Calculated properties

- AgBi$_{3}$O$_{6}$ (P2/m, No. 10): HSE03 calculated band-gap energy 1.32 eV
- BaSrCaFeO$_{5}$ (Imm2, No. 44), at 4 gigapascals: PET-OMat-S (machine-learned potential) lowest zone-center optical phonon frequency (negative if imaginary) 84.88 1/cm